Crystal & Symmetry & Theory & Interband ε2 at 3 eV & Interband ε2 at 5 eV \\
\hline
MnCo3 & Fm-3m, no. 225 & r²SCAN & 11 & 6.9 \\